DFT results

## bare Pt(111), one impact of a neutral 6.8 eV Xe atom, incident at 30° from the normal, on a line that passes 0.83 Å from Pt at the top and 1.94 Å from Pt at the top, slab at 0 K, depths below the host's highest atom, negative above it
r2SCAN molecular dynamics results
remark: one trajectory, not a mean
potential energy change at 1.3 fs: -0.07 eV
potential energy change at 24 fs: -0.11 eV
potential energy change at 44.4 fs: -0.06 eV
potential energy change at 65.1 fs: 0.34 eV
potential energy change at 87.2 fs: 2.22 eV
potential energy change at 103.4 fs: 4.03 eV

## clean (100)-oriented tungsten surface, one impact of a neutral 15 eV He atom, incidence along the surface normal, impact parameter 1.36 Å with respect to first-layer W and 1.23 Å with respect to W at 1.5 Å depth, surface temperature 0 K, depth counted downward from the top host atom
r2SCAN molecular dynamics results
remark: one trajectory, not a mean
potential energy change at 16.3 fs: 8.44 eV
potential energy change at 17.7 fs: 11.42 eV
potential energy change at 27.6 fs: 7.30 eV
potential energy change at 36.8 fs: 1.66 eV
potential energy change at 42.1 fs: 0.76 eV
potential energy change at 49.8 fs: 0.79 eV

## rearranged form of amorphous SiO2 with F, one impact of a neutral 25 eV H atom, incident along the normal, aimed at a point 0.1 Å from the highest Si atom, on a line that passes 0.89 Å from F 0.8 Å above the top and 0.10 Å from Si 0.4 Å below the top, slab at 0 K, depths below the host's highest atom, negative above it
r2SCAN molecular dynamics results
remark: one trajectory, not a mean; a learned potential made the glass
potential energy change at 5.6 fs: 18.68 eV
potential energy change at 6.4 fs: 6.55 eV
potential energy change at 7.4 fs: 1.40 eV
potential energy change at 8.4 fs: 0.65 eV
potential energy change at 9.3 fs: 0.63 eV
potential energy change at 10.3 fs: 0.83 eV

## fluorinated monoclinic ZrO2(001), with 7.5 bridging F per nm², recoil ejection of O from the surface, O atom 0.22 Å below the topmost atom, with 2 O-Zr bonds to the surface, 10.43 eV recoil along the outward surface normal, 1.07 nm² cell, 0 K, single trajectory
r2SCAN molecular dynamics results
potential energy change at 65.07 fs: 9.28 eV